{"formula": "pair of neutral N and Cd atoms in vacuum", "case": "lowest-energy electronic state found", "xc": "scalar-relativistic r²SCAN", "highest occupied orbital energy (0.15 Å apart) [eV]": -6.22, "highest occupied orbital energy (0.2 Å apart) [eV]": -6.11, "highest occupied orbital energy (0.25 Å apart) [eV]": -6.24, "highest occupied orbital energy (0.3 Å apart) [eV]": -6.04, "highest occupied orbital energy (0.35 Å apart) [eV]": -6.18, "highest occupied orbital energy (0.4 Å apart) [eV]": -6.19}
{"formula": "aqueous Ga-As scission with HF as the etching species (Ga(OH)₂(H₂O)-AsH₂ cluster for GaAs)", "case": "with 3 extra explicit water molecules and 1 M etchant, route where the new group first attaches to the metal", "xc": "B3LYP-D4/C-PCM", "remark": "this method missed its lab check; the metal has fewer neighbors than in many solids, so may react far more easily than its film; the metal may hold too few waters; ωB97M-V's barriers on metals are below measured ones", "Gibbs energy rise at 25 °C (between the two points that set ωB97M-V's barrier) [kJ/mol]": 75.1}
{"formula": "amorphous In-Ga-Zn oxide (In:Ga:Zn = 1:3:6)", "case": "Ga atom (bonded to 4 O; 3.47 Å from the defect) at interstitial H (charge -1; as H on metal; nearest metals Zn at 1.7 Å, In at 1.8 Å, In at 2.7 Å, Zn at 3.3 Å and In at 3.4 Å)", "xc": "LAK on r²SCAN geometries", "remark": "such values missed their lab check; a learned potential made the glass; usually not the lowest form at this charge", "quadrupole coupling C_Q of ⁷¹Ga [MHz]": -14.4}
{"formula": "cyclic CCHCHCHCHCH adsorbed on the Si-terminated TiSi(210) surface (lattice parameters b < c < a)", "xc": "r²SCAN+rVV10//rev-vdW-DF2", "remark": "the same calculation in rev-vdW-DF2 missed its lab check", "formation energy (against CH4(g) and H2(g)) [eV]": 6.99}
{"formula": "cleavage of adsorbed CH₂ into adsorbed CH and one H adatom on the Si-terminated (021) face of TiSi₂ in the C49 structure (lattice constants ordered a < c < b)", "xc": "r²SCAN+rVV10//rev-vdW-DF2", "remark": "not checked against measurements", "reaction energy (each species adsorbed separately) [eV]": -0.45}
{"formula": "cubic Rh", "sg": "Fm3̄m", "case": "substrate-free layer, 0.66 nm thick, parallel to the (111) plane, slab of 3 atomic layers, ordered Cl adlayer (8 atoms/nm²) on the top surface", "xc": "r²SCAN", "relaxed interlayer spacing (layers 1 and 2 from the top) [Å]": 2.140, "relaxed interlayer spacing (layers 2 and 3 from the top) [Å]": 2.155}
{"formula": "polar orthorhombic (Pca21) HfO2 with Be on 3.12% of the cation sites and compensating vacancies on 1.56% of the O sites", "case": "(001) film at 0% biaxial strain, one quasi-random Hf31BeO63 cell, single domain, axis 1 the long one and 3 along the polarization as counted from fluorite", "xc": "LDA", "remark": "not checked against measurements", "elastic constant C11 [GPa]": 397, "elastic constant C22 [GPa]": 389, "elastic constant C33 [GPa]": 372, "elastic constant C23 [GPa]": 127, "elastic constant C13 [GPa]": 130, "elastic constant C12 [GPa]": 162}
{"formula": "amorphous SiCN:H with a hydrogen content of 21 at.% (simulation cell Si₄₆N₃₂C₂₆H₂₈)", "case": "reaction Si-C + H2O → Si-OH + H-C of one molecule with one Si-C bond, at the transition state for a single 1.92 Å bond selected for its low TS energy, attacked Si coordinated by 2 N and 2 C, leaving C by 1 H and 3 Si at 84°, 111° and 113° to that bond", "xc": "r²SCAN+rVV10", "remark": "the glass is a bond-switching model; other bonds change too; the highest of 2 saddles; a higher saddle may lie on the way", "distance from the attacked Si to the leaving C [Å]": 2.59, "distance from the attacked Si to the molecule's O [Å]": 1.68, "distance from the molecule's O to the transferred H [Å]": 1.02, "distance from the leaving C to the transferred H [Å]": 2.72}
{"formula": "bilayer HfSe₂ in the antiparallel AbC CbA configuration", "case": "stacking written from the bottom layer up, anion sites capitalized", "xc": "HSE06-D3(BJ) on r²SCAN+rVV10 geometries", "remark": "not checked against measurements; sensitive to the layer spacing, which this method didn't relax", "energy relative to AbC AcB stacking [meV per unit cell]": 114.59}
{"formula": "rhombohedral ZnInGaO₄", "sg": "R3m", "case": "Be-for-Ga substitution", "xc": "HSE", "remark": "the carriers may be the host's own; a charge may not be stable; not checked against measurements", "highest stable charge [e]": 1}
{"formula": "amorphous SiO2 with 4.1 OH per nm²", "case": "reaction O-[C3H9Si]* + Hf(NEtMe)4 → O-Hf(NEtMe)3* + [C3H9Si]NEtMe (Hf(NEtMe)4 = tetrakis(ethylmethylamido)hafnium) at a full inhibitor layer of (dimethylamino)trimethylsilane (bound by SiMe3(NMe2) + H* → SiC3H9* + C2H7N; 2.8 per nm²), 1.45 nm² cell", "xc": "optB88-vdW//r²SCAN+rVV10", "remark": "not checked against measurements; a higher saddle may lie on the way; from a constrained structure, not a true saddle; one patch of a glass that a learned potential made; the slab has a lower form", "transition-state energy (relative to the separated reactants) [eV]": 1.60, "activation barrier (from the adsorbed state) [eV]": 2.67}
{"formula": "α-AlF₃(011̄2) with one extra AlF₃ formula unit", "case": "ligand transfer F* + SiCl4 → Cl* + SiFCl3, which hands Cl to the added Al atom (originally bonded to 5 F), 1.92 nm² supercell", "xc": "RPBE//r²SCAN+rVV10", "remark": "not checked against measurements; the product has a lower form", "reaction energy (from the separated reactants to the separated products) [eV]": 0.37, "desorption energy of the gaseous product [eV]": 0.03}
{"formula": "gaseous FeI2", "case": "name: iron diiodide", "xc": "ωB97X-D3(BJ)", "Fe-I distance (center to ligand) [Å]": 2.463, "I-Fe-I angle [degrees]": 180}
{"formula": "Cl-terminated Si(100)-(2×1), one Cl per surface dimer atom", "case": "reaction Cl* + SiH3Cl → H* + SiH2Cl2, 1.18 nm² slab cell, gas phase at 10 Pa", "xc": "transition-state theory on optB88-vdW//r²SCAN+rVV10", "remark": "not checked against measurements", "log10 of the rate constant of desorption of the gaseous product in s⁻¹ (250 °C)": 12.8}
{"formula": "gas-phase oxidative addition Rh(MeCp) + SiH2Cl2 → RhH(SiHCl2)(MeCp)", "xc": "ωB97M-V//ωB97X-D3(BJ)", "remark": "this method missed its lab check on transition metals' reaction enthalpies", "reaction enthalpy at 298 K [kJ/mol]": -209.8, "Gibbs energy of reaction at 100 °C and 1 bar [kJ/mol]": -139.6, "Gibbs energy of reaction at 200 °C and 1 bar [kJ/mol]": -119.9, "Gibbs energy of reaction at 300 °C and 1 bar [kJ/mol]": -100.3, "Gibbs energy of reaction at 400 °C and 1 bar [kJ/mol]": -80.8}
{"formula": "clean ruthenium (0001) versus OH-terminated amorphous Al₂O₃ (7.2 OH/nm²)", "case": "initial uptake of bis(ethylcyclopentadienyl)ruthenium after the inhibitor 3-hexyne (100 Pa; a layer with a one-molecule gap in each cell wherever it stays), precursor gas at 10 Pa", "xc": "transition-state theory on rev-vdW-DF2//r²SCAN+rVV10 (no better than guessing on published processes)", "remark": "this method missed its lab check on sticking probabilities; first steps on ideal surfaces, not a film's selectivity; one patch of a glass that a learned potential made; the slab has a lower form; this approach missed its lab check on selectivity; uptake on Ru(0001) is rough", "log10 of the uptake rate on Ru(0001) over that on Al2O3 (150 °C)": 11.3, "log10 of the uptake rate on Ru(0001) over that on Al2O3 (250 °C)": 9.2, "log10 of the uptake rate on Ru(0001) over that on Al2O3 (350 °C)": 7.9}
{"formula": "Si–Ge scission by 2 HF(aq) in the SiH₂(GeH₃)-GeH₃ cluster representing SiGe", "case": "adduct-free direct pathway, 1 M etchant as a preformed complex, 3 added explicit waters", "xc": "r²SCAN-D4/SMD//B3LYP-D4", "remark": "this method missed its lab check", "Gibbs energy of the reactant complex relative to the separated reactants (25 °C) [kJ/mol]": 28.7, "Gibbs energy of the transition state relative to the separated reactants (Si-F forms, Si-Ge breaks and 5 H transfers, 25 °C) [kJ/mol]": 106.8, "Gibbs energy of the product complex relative to the separated reactants (25 °C) [kJ/mol]": -20.5}
{"formula": "pair of neutral S and V atoms in vacuum", "case": "head-on impact, CM-frame energies, lowest electronic state obtained", "xc": "scalar-relativistic MP2", "remark": "not checked against measurements", "distance of closest approach (at 1 eV) [Å]": 1.552, "distance of closest approach (at 3 eV) [Å]": 1.495, "distance of closest approach (at 10 eV) [Å]": 1.361, "distance of closest approach (at 100 eV) [Å]": 0.912, "distance of closest approach (at 300 eV) [Å]": 0.696, "distance of closest approach (at 1000 eV) [Å]": 0.460}
{"formula": "clean (110) facet of Mo", "case": "reaction ZnEt2 → C4H9Zn* + H* (by C-H scission; ZnEt2 = diethylzinc) at a full inhibitor layer of (dimethylamino)trimethylsilane (bound by SiMe3(NMe2) → SiC5H14N* + ½ H2; 2.0 per nm²), 1.54 nm² slab cell, gas phase at 10 Pa", "xc": "transition-state theory on optB88-vdW//r²SCAN+rVV10", "remark": "not checked against measurements; an unconfirmed saddle; the inhibitors move aside, over an unknown barrier; with estimated vibrations", "Arrhenius activation energy of the reaction from the adsorbed state (250 °C) [eV]": 0.47, "log10 of the rate constant of the reaction from the adsorbed state in s⁻¹ (250 °C)": 8.7, "log10 of the reaction probability per collision (250 °C)": -0.2}
{"formula": "gas-phase reaction HF + Si(OCH3)(OSiH3)3 → CH3OH + SiF(OSiH3)3", "case": "second reactant: a molecular model of a methoxy group; surface modeled: silica", "xc": "ωB97X-D3(BJ)", "reaction entropy at 298 K and 1 bar [J/(mol K)]": 7.1, "zero-point contribution to the reaction enthalpy [kJ/mol]": 6.3}
{"formula": "an extra H atom in amorphous Ta4N5", "case": "in one cell, at the highest saddle of the easiest endless path, with nearby atoms N 1.25, N 1.36, Ta 2.06, Ta 2.40, Ta 2.59 Å away", "xc": "r²SCAN", "remark": "a learned potential made the glass", "imaginary vibrational frequency of H in the fixed host (lowest of three modes) [cm⁻¹]": 1162, "vibrational frequency of H in the fixed host (middle of three modes) [cm⁻¹]": 1032, "vibrational frequency of H in the fixed host (highest of three modes) [cm⁻¹]": 1503}
{"formula": "ZrO₂ in the polar orthorhombic Pca2_1 structure with La replacing 12.5% and Ce replacing 6.25% of the cations, charge-balanced by vacancies on 3.12% of the O sites", "case": "zero stress, single Zr₂₆La₄Ce₂O₆₂ SQS, single domain, axis 1 ∥ long axis, axis 3 ∥ P (fluorite reference)", "xc": "LDA", "remark": "not checked against measurements; the polar phase is strongly distorted", "piezoelectric constant d33 [pm/V]": -2.8, "piezoelectric constant d31 [pm/V]": 3.1, "piezoelectric constant d32 [pm/V]": -0.2, "piezoelectric constant d15 [pm/V]": 5.5, "piezoelectric constant d24 [pm/V]": 11.5, "piezoelectric constant d33,f of a clamped film (along c) [pm/V]": -1.77}
{"formula": "homogeneous gas reaction in which CrO₂Cl₂ and AlH₃ swap ligands to yield CrH(O)₂Cl and AlH₂Cl", "xc": "PW6B95-D3(BJ)//ωB97X-D3(BJ)", "remark": "not checked against measurements", "activation enthalpy at 298 K (from separated reactants, singlet path) [kJ/mol]": -20.7}
{"formula": "AlClI₃* → AlClI₂* + I* on Al/Co-terminated CoAl(110)", "xc": "RPBE//rev-vdW-DF2", "remark": "this method puts whole depositions too far uphill; an adsorbate has partly split", "reaction energy (each species adsorbed separately) [eV]": -1.59}
{"formula": "the gas-phase dissociative ionization e⁻ + AsCl2(OEt) → AsCl(OEt)⁺ + Cl + 2 e⁻", "xc": "PBE0-D3(BJ)//ωB97X-D3(BJ)", "remark": "not checked against measurements", "thermochemical threshold energy at 0 K [eV]": 11.05}
{"formula": "the gas-phase ion-pair formation e⁻ + InPhCl2 → InPhCl⁺ + Cl⁻ + e⁻", "xc": "PBE0-D3(BJ)//ωB97X-D3(BJ)", "remark": "not checked against measurements", "thermochemical threshold energy at 0 K [eV]": 7.14}
{"formula": "pair of neutral S and Ir atoms in vacuum", "case": "energy: CM frame, scattering: classical, potential: repulsive part, state: lowest found", "xc": "scalar-relativistic ωB97M-V", "remark": "not checked against measurements", "momentum-transfer cross section (at 100 eV) [Å²]": 3.94, "momentum-transfer cross section (at 300 eV) [Å²]": 2.54, "momentum-transfer cross section (at 1000 eV) [Å²]": 1.37, "momentum-transfer cross section (at 3000 eV) [Å²]": 0.704}
{"formula": "sinoite (Si₂ON₂)", "case": "B-for-Si substitution", "xc": "HSE", "remark": "a lower state may be missing; a further charge may be stable; not checked against measurements", "highest stable charge [e]": 1, "lowest stable charge [e]": -1}
{"formula": "β-Si3N4(0001) with 6.0 NH2 and 6.0 NH per nm²", "case": "reaction N-H* + SiH3(NSi2H6) → N-SiH2(NSi2H6)* + H2 (first ligand exchange), 1.50 nm² cell", "xc": "rev-vdW-DF2//r²SCAN+rVV10", "remark": "not checked against measurements", "adsorption energy before reaction (negative if bound) [eV]": -0.40, "reaction energy (from the separated reactants to the separated products) [eV]": -0.72, "reaction energy (from the separated reactants to the separated products, at the best site found) [eV]": -0.91, "reaction energy (from the separated reactants to the adsorbed products, before desorption) [eV]": -0.63}
{"formula": "amorphous mixed oxide of indium, gallium and zinc in the atomic proportions 10:1:1", "case": "In atom (bonded to 6 O; 3.59 Å from the defect) at an O vacancy holding one H (charge +1; as H on metal; the missing O was bonded to 2 In and 1 Ga; nearest metals Ga at 2.0 Å, In at 2.4 Å, In at 2.7 Å, In at 3.1 Å and In at 3.3 Å)", "xc": "HSE06 on r²SCAN geometries", "remark": "such values missed their lab check, which had only other elements; a learned potential made the glass", "quadrupole coupling C_Q of ¹¹⁵In [MHz]": -211}
{"formula": "hydroxylated monoclinic ZrO2(-111), with 4.5 bridging OH per nm², carrying the product of O-H* + Ru(tmm)(CO)3 → O-Ru(CO)3(tmm·H)*", "case": "reaction Ru(CO)3(tmm·H)* + H2 → RuH(CO)3* + tmm·H2, 1.33 nm² slab cell, gas phase at 10 Pa", "xc": "transition-state theory on rev-vdW-DF2//r²SCAN+rVV10", "remark": "not checked against measurements; with estimated vibrations", "log10 of the rate constant of the reaction from the adsorbed state in s⁻¹ (250 °C)": 0.1}
{"formula": "amorphous Ti₃₅Al₁₅N₅₀ with one Ti atom replaced by Ru", "case": "site average", "xc": "PBEsol on r²SCAN geometries", "remark": "not checked against measurements; a learned potential made the glass; some hops don't start from their lowest state; only 2 sites gave a value; sites were chosen for an easy hop of the host's atom", "binding energy to a neighbouring Ti vacancy (positive if they attract) [eV]": -0.16, "activation energy of the vacancy hop relative to Ti's own (barrier difference less binding) [eV]": 0.41}